{"compound": "trigonal Ca₃Cu₆As₃Sb₂P", "space_group": "P31m, trigonal", "method": "HSE", "remark": "doubtful: it includes the strain energy of another functional's geometry", "enthalpy of mixing ΔH_mix from the P3m1 end members CaCu₂AsSb and CaCu₂AsP [meV atom⁻¹]": 7.029}
{"compound": "trigonal Ca₃Cu₆As₃SbP₂", "space_group": "P31m, trigonal", "method": "HSE", "remark": "doubtful: it includes the strain energy of another functional's geometry", "enthalpy of mixing ΔH_mix from the P3m1 end members CaCu₂AsSb and CaCu₂AsP [meV atom⁻¹]": 7.857}